First-principles data

gaseous ZrCl3(dmp) (name: trichloro(3-dimethylaminopropyl)zirconium) was studied in ωB97X-D3(BJ), where its shortest Zr–Cl bond length (central atom to ligand) equals 2.357 angstrom, its max. central atom-ligand distance d(Zr-Cl) equals 2.376 angstrom, its Zr–C distance (center to ligand) equals 2.221 angstrom, its r(Zr-N) equals 2.412 angstrom, its min ∠C-Zr-Cl equals 91 ° and its θ_max(C–Zr–Cl) equals 128 °.

gaseous ZrCl4(PMe3)⁻ (doublet, anion of: tetrachloro(trimethylphosphine)zirconium) was studied in ωB97X-D3(BJ), where its shortest Zr–Cl bond length (central atom to ligand) equals 2.454 angstrom, its max. central atom-ligand distance d(Zr-Cl) equals 2.474 angstrom, its r(Zr-P) equals 2.671 angstrom, its smallest ∠(Cl–Zr–Cl) equals 94 °, its widest angle at zirconium between two Zr–Cl bonds equals 131 ° and its min ∠Cl-Zr-P equals 78 °.

Within ωB97X-D3(BJ), gaseous ZrCl3(Me-amd)⁻ (doublet, anion of: trichloro(N,N'-dimethylacetamidinato)zirconium) is found to have a shortest Zr–Cl bond length (central atom to ligand) of 2.435 angstrom, a max. central atom-ligand distance d(Zr-Cl) of 2.494 angstrom, a Zr–N distance (center to ligand) of 2.230 angstrom, a smallest ∠(Cl–Zr–Cl) of 100 °, a widest angle at zirconium between two Zr–Cl bonds of 106 ° and a min ∠Cl-Zr-N of 86 °.

Within PBE0-D3(BJ), gaseous ZrCl4(C2H4) is found to have a shortest center-to-ligand Zr-Cl distance of 2.318 angstrom, a longest Zr-Cl bond length, centre to ligand of 2.336 angstrom, a d_Zr-C (central atom-ligand bond) of 3.103 angstrom, a partial charge on the central Zr from IAO population analysis of 1.26 e and a Q_Bader of the central Zr of 2.38 e.

Within PBE0-D3(BJ), gaseous ZrCl4(py) (py: pyridine) is found to have a shortest center-to-ligand Zr-Cl distance of 2.345 angstrom, a longest Zr-Cl bond length, centre to ligand of 2.358 angstrom, a d_Zr-N (central atom-ligand bond) of 2.453 angstrom, a partial charge on the central Zr from IAO population analysis of 1.28 e and a Q_Bader of the central Zr of 2.42 e.

gaseous ZrCl4(NMe3)⁻ (doublet, anion of: tetrachloro(trimethylamine)zirconium) was studied in ωB97X-D3(BJ), where its shortest Zr–Cl bond length (central atom to ligand) equals 2.456 angstrom, its max. central atom-ligand distance d(Zr-Cl) equals 2.467 angstrom, its r(Zr-N) equals 2.529 angstrom, its smallest ∠(Cl–Zr–Cl) equals 94 °, its widest angle at zirconium between two Zr–Cl bonds equals 127 ° and its min ∠Cl-Zr-N equals 83 °.

gaseous ZrCl3(OAc) (name: (acetato)trichlorozirconium) was studied in ωB97X-D3(BJ), where its shortest Zr–Cl bond length (central atom to ligand) equals 2.322 angstrom, its max. central atom-ligand distance d(Zr-Cl) equals 2.336 angstrom, its shortest Zr–O bond length (central atom to ligand) equals 2.153 angstrom, its max. central atom-ligand distance d(Zr-O) equals 2.209 angstrom, its smallest ∠(Cl–Zr–Cl) equals 103 ° and its widest angle at zirconium between two Zr–Cl bonds equals 114 °.